Computed values

When orthorhombic WGeSi (Cmcm) is calculated with rSCAN (remark: doubtful), the density of electronic states g(E) within roughly 0.2 eV on either side of the Fermi level is 0.104 states/eV per atom. When the Zn_Cd defect in cubic cadmium(II) selenide (F-43m) (1/16 substitution) is calculated with HSE06+D3(BJ) (remark: doubtful), the computed widest DOS gap near the Fermi level EF is 1.694 eV. Experiment gives undoped CdSe (zincblende, F-43m) a band gap of 1.7 eV (300 K). When hexagonal ordered CaCl1.5Br0.5(11-20) (P-6m2) (4.7-Å-thick slab) is calculated with PBEsol, the ionization energy is 6.75 eV. We ran LAK on cubic ordered PbTe0.25Se0.75 (Pm-3m) and found that its formation energy from the elements is -0.63 eV atom⁻¹.